| compound | symmetry | system | theory | remark | result |
|---|---|---|---|---|---|
| otherwise H-terminated Si(110) | - | band of the Si-H stretch of SiH bonded to Ge and two Si (one mode per cell) beside the reacting site before the step AsH3(g) → AsH2* + H* (at two bonded surface atoms (bare Ge and bare Ge)), 1.3 nm² per periodic cell | r2SCAN+rVV10 | not checked against measurements | IIR per cell (E ⊥ surface) 5.1 km/mol |
| β-Ga2O3:B (C2/m, [B] = 6.3×10²⁰ cm⁻³, on 1.67% of Ga sites) | - | neutral impurity under periodic boundary conditions, site surrounded by 4 O, site-symmetry group m (Cs), cell held at the undoped r2SCAN lattice, without spin-orbit coupling | TASK on r2SCAN geometries | not checked against measurements; another form is close in energy, and other methods may prefer it | theoretical mean energy of the in-gap dopant band (VBM = 0) 0.20 eV; theoretical lower edge of the in-gap impurity band relative to the VBM 0.18 eV; theoretical highest energy of the in-gap dopant band relative to the VB edge 0.21 eV; filling fraction of the dopant-induced band in the gap 100 %; dopant (B) contribution to the in-gap defect band 0.0 %; projection of the in-gap impurity band onto the atoms adjacent to B 57 % |
| monoclinic HfO2 | P21/c | F on O's site next to Lu on Hf's site, in its lowest form at each charge | DFT (r2SCAN) | not checked against measurements | Ω_rel at q = 0 4.7 Å^3; slope of the defect formation energy versus biaxial strain in the (001) plane (tensile positive) for charge state 0 -75 meV/%; strain coefficient of the formation energy for uniaxial stress along [100], tension positive, charge state q = 0 -34 meV/% |
| gaseous In(NHMe)3 | - | name: tris(methylamido)indium | G0W0@ωB97X-D3(BJ)//ωB97X-D3(BJ) | not checked against measurements | IE of occupied level 8, numbered from the top with degenerate levels merged 15.8 eV; IE of occupied level 9, numbered from the top with degenerate levels merged 21.1 eV; IE of occupied level 10, numbered from the top with degenerate levels merged 23.8 eV; IE of occupied level 11, numbered from the top with degenerate levels merged 26.5 eV |
| θ-Al2O3 | C2/m | He migration by the interstitial mechanism, path: the lowest for long-range travel along one line, charge 0 | hybrid DFT (HSE06) | not checked against measurements | lowest principal component of the activation elastic dipole tensor, transition state minus the orientation average of the ground state (positive if the crystal expands) -1.4 eV; middle principal value of the elastic dipole difference between the transition state and the orientational average of the ground state, positive for expansion 0.3 eV; largest principal value of the saddle-point elastic dipole tensor relative to the orientationally averaged ground-state dipole tensor (positive for lattice expansion) 9.5 eV |
| 4H-SiC | P63mc | Ir on Si's site, 4H polytype, charge -2, spin 3/2, on the hexagonal site of Si, about C3v symmetry, nucleus: C with 4 Si at 1.88 to 1.90 Å, 4.77 Å from the atom with the most spin, mean of 3 alike | r2SCAN on HSE06 geometries | - | integrated spin magnetization in the atom's Voronoi volume 0.022 electrons |
| isolated slab with 5 metal-atom layers built from bulk ferroelectric Pca21 Hf0.5Zr0.5O2 in the (111) orientation | - | c-axis polarization, alternating hafnium and zirconium planes, uptake of 4 H2O per face, negative face gaining 1 H⁺ from the positive face, both per 45 Å² cell | one-shot HSE06 on r2SCAN+rVV10 orbitals and geometries | not checked against measurements; some molecules are loosely bound and turn easily; sensitive to the arrangement of H; the k-mesh can miss a band edge | P+ surface electron affinity 1.50 eV |
| aqueous SiH(GeH3)2-OH + HF + H3O⁺ reaction (Si–O cleavage, SiGe cluster model) | - | 3 extra explicit H2O, [preassociated etchant] = 1 M, associative mechanism | ωB97M-V/C-PCM//B3LYP-D4 | this method missed its lab check; no saddle was found, so a constrained structure stands in for it | Gibbs energy at 25 °C of the second transition state, where the silicon–oxygen bond breaks, referenced to infinitely separated reactants 22.2 kJ/mol |
| the reaction Al(CH3)2Cl* → Al(CH3)Cl* + CH3* on Al/Ir-terminated IrAl(110) precovered with 7.8 CH3 per nm² | - | 1.02 nm² cell | r2SCAN+rVV10//rev-vdW-DF2 | the same calculation in rev-vdW-DF2 missed its lab check on clean surfaces' barriers; the barrier may be too high, as the path starts above the reactants' lowest state; a structure isn't fully relaxed | ETS − EIS, with the adsorbed reactant as initial state 2.14 eV; transition-state energy referenced to the vapour-phase reactant 1.38 eV |
| amorphous SiO2 (low density) | - | reaction Si-O + H2 → Si-H + H-O of one molecule with one Si-O bond, local geometry of one site selected for a low transition state: Si–O 1.63 Å, Si–O–Si 125°, 4 O nearest neighbours at the attacked Si, 2 Si at the leaving O | transition-state theory on r2SCAN+rVV10 | not checked against measurements; the glass is a bond-switching model; no tunnelling or back reaction | log10 of the pre-exponential factor in s⁻¹ at 25 °C, including the zero-point contribution 9.2; log10(k/s⁻¹) at 400 °C, with the molecule already next to the bond -6.4; log10 per-bond rate (s⁻¹, equilibrated with 1 bar of gas, 400 °C) -8.8; log10 of the pre-exponential factor in s⁻¹ at 400 °C, including the zero-point contribution 9.2; log10(k/s⁻¹) at 900 °C, with the molecule already next to the bond 0.1; log10 per-bond rate (s⁻¹, equilibrated with 1 bar of gas, 900 °C) -2.2 |
| Ge–O bond cleavage of the Ge(GeH3)(OH)2–OGeH3 cluster (native GeOx model) by HCl in water | - | 3 extra explicit H2O, [preassociated etchant] = 1 M, associative mechanism | B3LYP-D4/C-PCM | this method missed its lab check | Gibbs free energy rise ΔG (25 °C, between the two barrier-defining points of ωB97M-V) 14.6 kJ/mol |
| the reaction MoI4* → MoI3* + I* on Mo(110) precovered with 10.7 NH per nm² | - | 1.12 nm² cell | rev-vdW-DF2 | this method missed its lab check on clean surfaces' barriers; the layer rearranges into a higher form than its reference, and a lower one may exist; the barrier may be far too high, as the path may not begin at the reactant's lowest pose | ETS − EIS, with the adsorbed reactant as initial state 0.48 eV |